Calculated properties

B2GP-PLYP-D3(BJ)//ωB97X-D3(BJ) predicts that the gas-phase dissociative electron attachment e⁻ + SiMe3(nBu) → SiMe2(nBu) + CH3⁻ (remark: not checked against measurements) has a 0 K thermochemical threshold energy of 3.91 eV.